Calculated properties

| formula | space group | functional | magnetization M [μ_B/atom] |
|---|---|---|---|
| Nb2Co3Ni3 | C222, #21 | DFT-PBEsol | 0.24 |